First-principles data

Formula & Case & Theory & Remark & Nearest-neighbour distance d_NN of Pd (neighbour: Al), charge +1 [Å] \\
\hline
cubic AlSb & point defect Pd_i & DD-RSH-CAM & this charge state isn't settled & 2.54 \\